With GGA-PBEsol, we obtain for HfIn2Rh8Ti5 (space group #10) (remark: doubtful: the cell and its end members may not have kept one structure) an energy of mixing from Hf3Rh4In and Ti3Rh4In in the R-3m structure of 5.407 meV/atom.